First-principles data

Formula & Method & Remark & Result \\
\hline
reaction Nb(CH3NCH2)(N(CH3)2)* → Nb(N(CH3)2)* + CH3NCH2* on Si-terminated NbSi2(10-12) & r2SCAN+rVV10//rev-vdW-DF2 & the same calculation in rev-vdW-DF2 missed its lab check; the saddle has no imaginary mode on a rigid slab & activation barrier from the adsorbed reactant 1.35 eV \\
SiBr3CH3(ads) → SiBr3(ads) + CH3(ads) on TaSi2(10-12) with Si termination & RPBE//rev-vdW-DF2 & only an estimate, as no saddle converged; further bonds break past the saddle; the reactant is unbound in this method, so this means little & activation barrier from the adsorbed reactant 2.11 eV \\
the reaction CH2CHCHO* → CH2CHCO* + H* on Rh(111) & r2SCAN+rVV10//rev-vdW-DF2 & the same calculation in rev-vdW-DF2 missed its lab check; the slab's lower magnetic state isn't used & activation barrier from the adsorbed reactant 0.30 eV; energy of the transition state relative to the gas-phase reactant -2.26 eV \\
BN(a) → B(a) + N(a) dissociation step on the Mo(110) facet & r2SCAN+rVV10//rev-vdW-DF2 & the same calculation in rev-vdW-DF2 missed its lab check & activation barrier from the adsorbed reactant 1.39 eV \\
conversion of cyclo[CH2CH2CH2CH2CH2CH2CH2CH]* to cyclo[CH2CH2CH2CH2CH2CH2CHCH]* + H* over PtSi(011) (Si-terminated, axes chosen so that b < a < c) & rev-vdW-DF2 & this method missed its lab check & activation barrier from the adsorbed reactant 1.19 eV \\
CH3I* dissociation to CH3* + I* at the (0001) surface of ruthenium & optB88-vdW//rev-vdW-DF2 & the same calculation in rev-vdW-DF2 missed its lab check & activation barrier from the adsorbed reactant 0.38 eV; energy of the transition state relative to the gas-phase reactant -0.87 eV \\
scission of surface-bound CNC(CH2)NC into surface-bound CH2CNC and CN on Ni(111) & optB88-vdW//rev-vdW-DF2 & the same calculation in rev-vdW-DF2 missed its lab check & activation barrier from the adsorbed reactant 1.50 eV \\
the reaction Al(CH3CH(CH2)CH3)(EtCp)* → Al(EtCp)* + CH3CH(CH2)CH3* on Al/Ni-terminated NiAl(110) & rev-vdW-DF2 & this method missed its lab check & activation barrier from the adsorbed reactant 0.36 eV \\